DFT results

rutile-type silicon dioxide(1 0 0) surface, 4.2-Å-thick slab by optB88-vdW → electron affinity 4.68 eV; vs experiment: SiO2 (amorphous): electron affinity 0.9 eV (300 K, approximate)
trigonal LN(11-20) surface, 10.1-Å-thick slab by DFT-LDA → electron affinity 4.18 eV; vs experiment: LiNbO3 (R3c): electron affinity 1.5 eV
sodium hydride(1 1 0) surface [No. 225], 6.8-Å-thick slab by revPBE+D3 → electron affinity 1.53 eV
rutile HfO2 [P42/mnm], (001) surface, 6.4 Å film by DFT (PBE) → electron affinity 2.31 eV; vs experiment: HfO2 (phase not stated): electron affinity 2.7 eV
RuAsN(1 0 0) surface [No. 31], 5.7-Å-thick slab by r2SCAN meta-GGA → electron affinity 4.79 eV
ordered Hf0.5Ti0.5O2(1 0 0) surface [No. 51], 7.8-Å-thick slab by DFT (PBE) → electron affinity 4.18 eV
rocksalt sodium iodide(1 1 0) surface, 11.3-Å-thick slab by TPSS → electron affinity 2.12 eV; vs experiment: NaI (Fm-3m): electron affinity 1.5 eV
AlBNAs(11-20) surface [No. 160], 4.9-Å-thick slab by DFT-LDA → electron affinity 4.72 eV